{"formula": "hydroxylated (-111) surface of monoclinic ZrO2 with 4.5 bridging OH groups per nm²", "case": "surface Zr atom (bonded to 6 O; 1.3 Å below the adsorbate-free surface's top heavy atom) beside intact adsorbed GaMe3, at a coverage of 0.75/nm²", "xc": "r2SCAN+rVV10", "remark": "a bond of the surface opens", "shortest bond length Zr-O [Å]": 1.99, "longest bond length Zr-O [Å]": 2.22}